Calculated properties

- the gas-phase reaction Al(dmap)Cl2 → Al(CH3N(CH2)CH3)Cl2 + CH3CHO, dmap: 1-dimethylamino-2-propoxide: ωB97M(2)//PBE0-D3(BJ) (remark: the same calculation in ωB97M-V missed its lab check on main-group barriers; the saddle lies below the separated products) transition-state enthalpy relative to reactants at 298 K, one step 266.0 kJ/mol
- the gas-phase reaction ZrCp2Me2 + HF → ZrCpMe2F + CpH: ωB97M(2)//PBE0-D3(BJ) (remark: not checked against measurements; the barrier from the reactants' complex may be much higher) enthalpy of activation at 298 K (one step, relative to separated reactants) 77.3 kJ/mol